Calculated properties

dihafnium selenide (P63/mmc, no. 194) / r2SCAN+rVV10, for the best-conducting or the mean polarisation / energy of the lowest plasmon for the best-conducting or the mean polarisation 19.17 eV
Al6PbSi4 (R-3c) / r2SCAN, for the best-conducting or the mean polarisation / energy of the lowest plasmon for the best-conducting or the mean polarisation 16.08 eV
Li2Hg3PbBi4 (P4/mmm, no. 123) / r2SCAN+rVV10, for the best-conducting or the mean polarisation / energy of the lowest plasmon for the best-conducting or the mean polarisation 5.33 eV
Mg2In (I4/mmm, no. 139), wavelength: 633, thickness: 10 / PBEsol, for the best-conducting or the mean polarisation / energy of the lowest plasmon for the best-conducting or the mean polarisation 11.05 eV
MgHfRh2 (Fm-3m) / r2SCAN, for the best-conducting or the mean polarisation (remark: above a zero of ε1 at 0.48 eV that is too damped to count) / energy of the lowest plasmon for the best-conducting or the mean polarisation 13.62 eV
Lu2MgRh (Fm-3m) / r2SCAN+rVV10, for the best-conducting or the mean polarisation / energy of the lowest plasmon for the best-conducting or the mean polarisation 11.04 eV
LiCuAl (Imma, no. 74) / r2SCAN, for the best-conducting or the mean polarisation / energy of the lowest plasmon for the best-conducting or the mean polarisation 12.87 eV
AcSbTe2 (Amm2, no. 38) / r2SCAN, for the best-conducting or the mean polarisation / energy of the lowest plasmon for the best-conducting or the mean polarisation 14.71 eV
PtAsS (P213, no. 198), wavelength: 633, thickness: 200 / PBEsol, for the best-conducting or the mean polarisation (remark: above a zero of ε1 at 1.54 eV that is too damped to count) / energy of the lowest plasmon for the best-conducting or the mean polarisation 20.88 eV
CaMg7Pd (P312, no. 149) / r2SCAN, for the best-conducting or the mean polarisation / energy of the lowest plasmon for the best-conducting or the mean polarisation 10.78 eV
Ca2Al7Si (P4mm, no. 99) / r2SCAN, for the best-conducting or the mean polarisation / energy of the lowest plasmon for the best-conducting or the mean polarisation 13.89 eV
Ir3Te8 (R-3) / r2SCAN+rVV10, for the best-conducting or the mean polarisation / energy of the lowest plasmon for the best-conducting or the mean polarisation 0.57 eV
Tl2Mg3Cl6 (P-3m1) / r2SCAN+rVV10, for the best-conducting or the mean polarisation / energy of the lowest plasmon for the best-conducting or the mean polarisation 2.96 eV
MgInSn4 (Pmmm, no. 47) / r2SCAN, for the best-conducting or the mean polarisation / energy of the lowest plasmon for the best-conducting or the mean polarisation 12.96 eV
BaHf2Se4 (C2/m, no. 12) / r2SCAN+rVV10, for the best-conducting or the mean polarisation / energy of the lowest plasmon for the best-conducting or the mean polarisation 11.92 eV
HfCo2Si2 (I4/mmm, no. 139) / r2SCAN, for the best-conducting or the mean polarisation (remark: above a zero of ε1 at 1.97 eV that is too damped to count) / energy of the lowest plasmon for the best-conducting or the mean polarisation 20.20 eV